First-principles data

We ran r²SCAN on O transport along the (101̄2)/[12̄10] symmetric tilt grain boundary in hexagonal close-packed Ti (remark: this method missed its lab check; the host has moments that may be an artifact; not relaxed in its magnetic state) and found that its relative energy of interstitial O, referenced to the most stable O state there is 0.00 eV.